TiTaN₃ (R3c, no. 161) was studied in r²SCANh, where its volume per atom equals 10.9 A^3/atom.
Within r²SCAN, Co₂Ni₄N (Cmmm, no. 65) is found to have a volume per atom of 10.4 A^3/atom.